Computed values

BaS4O13 (space group C2/c)
functional: DFT (r2SCAN)
computed E<sub>g</sub> (direct): 5.73 eV

K2NiF4-type MgK<sub>2</sub>F<sub>4</sub>
functional: DFT (r2SCAN)
computed E<sub>g</sub> (direct): 7.66 eV

calcite (CaCO<sub>3</sub>)
functional: DFT (r2SCAN)
computed E<sub>g</sub> (direct): 5.91 eV

tetragonal inverse spinel Zn<sub>2</sub>GeO<sub>4</sub>
functional: DFT (r2SCAN)
computed E<sub>g</sub> (direct): 2.43 eV
experiment: Zn2GeO4 (R-3): band gap 4.68 eV

erbium chromium oxide (ErCrO<sub>4</sub>) (space group I4<sub>1</sub>22)
functional: r²SCAN+U
remark: 4f levels left out
computed E<sub>g</sub> (direct): 0.62 eV

BaSm2O4 (space group Pnma)
functional: DFT (r2SCAN)
remark: 4f levels left out
computed E<sub>g</sub> (direct): 3.67 eV

strontium holmium rhodium oxide (Sr<sub>3</sub>HoRhO<sub>6</sub>) (space group R-3c)
functional: DFT (r2SCAN)
remark: 4f levels left out
computed E<sub>g</sub> (direct): 2.71 eV

Ag<sub>2</sub>GeO<sub>3</sub> (space group Cmc2<sub>1</sub>)
functional: DFT (r2SCAN)
computed E<sub>g</sub> (direct): 0.54 eV

lithium calcium osmium oxide (LiCa<sub>3</sub>OsO<sub>6</sub>) (space group R-3c)
functional: DFT (r2SCAN)
computed E<sub>g</sub> (direct): 1.47 eV
computed band gap in the presence of spin-orbit coupling: 1.19 eV

TiLaO<sub>2</sub>N (space group I2<sub>1</sub>2<sub>1</sub>2<sub>1</sub>)
functional: DFT (r2SCAN)
computed E<sub>g</sub> (direct): 1.65 eV

barium lanthanum aluminum oxide (BaLaAlO<sub>4</sub>) (space group P2<sub>1</sub>2<sub>1</sub>2<sub>1</sub>)
functional: DFT (r2SCAN)
computed E<sub>g</sub> (direct): 5.05 eV

BaCuO<sub>4</sub> (space group P-1)
functional: DFT (r2SCAN)
computed E<sub>g</sub> (direct): 1.00 eV

calcium molybdenum oxide (Ca<sub>2</sub>MoO<sub>5</sub>) (space group C2)
functional: DFT (r2SCAN)
computed E<sub>g</sub> (direct): 3.39 eV

BaGa<sub>2</sub>P<sub>4</sub>O<sub>14</sub> (space group P-1)
functional: DFT (r2SCAN)
computed E<sub>g</sub> (direct): 5.89 eV

K2CdCr2O8·2H2O (space group P-1)
functional: DFT (r2SCAN)
computed E<sub>g</sub> (direct): 3.14 eV

Gd3SbO7 (space group Cmcm)
functional: DFT (r2SCAN)
computed E<sub>g</sub> (direct): 3.85 eV
computed band gap in the presence of spin-orbit coupling: 3.57 eV